First-principles data

| formula | space group | functional | remark | alloy formation enthalpy from the Cmmm parent compounds RuPdO4 and RuPtO4 [meV atom⁻¹] |
|---|---|---|---|---|
| Ru2PdPtO8 | Immm | SevenNet-0 (machine-learned potential) | doubtful: the cell and its end members may not have kept one structure | -8.071 |